DFT results

A V_As⁰ center (site 4 of 4) in In₃Ga₃P₂As₄ (P1, no. 1) (24-atom cell) was studied in r2SCAN-L, where its calculated HOMO-LUMO gap equals 0.000 eV.
Within HSE06, a Liᵢ⁰ center in Li₂MgRuO₄ (P2/m, no. 10) (32-atom cell) is found to have a calculated HOMO-LUMO gap of 1.664 eV, a net spin magnetization integrated over the cell of 7 Bohr magnetons and a largest single-site spin moment (m_max) of 1.304 Bohr magnetons.
Si substituting for Al (site 2 of 2) in InAlSb2 (R3m) (1 in 8) was studied in r2SCAN, where its calculated HOMO-LUMO gap equals 0.000 eV.
As substituting for Te (site 1 of 2) in Cd2Hg2SeTe3 (Pmm2) (1 in 12) was studied in r2SCAN, where its calculated HOMO-LUMO gap equals 0.000 eV.
chalcopyrite AgInTe₂ was studied in SOGGA, where its calculated HOMO-LUMO gap equals 0.111 eV.
MgAg₂SnSe₄ (I4̄2m, no. 121) was studied in PBEsol, where its calculated HOMO-LUMO gap equals 0.000 eV.
Within r2SCAN, Sn₃GeSi₈ (P3m1, no. 156) is found to have a calculated HOMO-LUMO gap of 0.185 eV.
Within HSE06, a Li_Cu center in CuAuF₅ (C2/c, no. 15) (1 in 4) is found to have a calculated HOMO-LUMO gap of 0.088 eV, a net spin magnetization integrated over the cell of 2 Bohr magnetons and a largest single-site spin moment (m_max) of 0.831 Bohr magnetons.